Compound  Space group  Functional  Atomic volume [Å³ per atom]
tetragonal Cs3BeCl5  I4/mcm  r²SCAN+rVV10  31.6
orthorhombic BiIn2WO8  Cmmm  r2SCAN  13.0